Q: What does vdW-DF give for HgInPd$_{10}$Se$_{2}$ (#139) (remark: doubtful: it includes the strain energy of another functional's geometry)?
A: The ΔE$_{mix}$ vs. P4/mmm Pd$_{5}$InSe and P4/mmm Pd$_{5}$HgSe is -5.302 meV atom⁻¹.